Simulation summary

- LiCoMnO₄ (space group P4₁22): r2SCAN+U density ρ 4.73 g/cm^3, energy relative to the most stable decomposition products -35 meV per atom